Computed values

optB88-vdW//r2SCAN+rVV10 gives the reaction SiMe2(NMe2)2 → SiMe2(NMe2)* + NMe2* (SiMe2(NMe2)2 = bis(dimethylamino)dimethylsilane) on wurtzite CoO(0001) with 5.7 bridging OH per nm² (a model of native cobalt oxide) (slab cell with a surface area of 1.40 nm²) (remark: not checked against measurements; this method nearly closes the oxide's gap) an energy of the adsorbed products relative to the separated reactants of -1.44 eV.